Calculations on D019 Fe3Ga (+1.6% uniaxial strain along [0001], other dimensions held) with HSE06 hybrid DFT (remark: doubtful; without LO-TO splitting) yield a top optical phonon of 283 cm⁻¹.